amorphous InGaZnO4 (cooled at 3 K/ps), O atom (bonded to 1 In, 2 Ga and 1 Zn at 1.87 to 2.28 Å), defect-free, quenched sample 8 / LAK on r²SCAN geometries (remark: such values missed their lab check; a learned potential made the glass) / quadrupole coupling C_Q of ¹⁷O: 4.40 MHz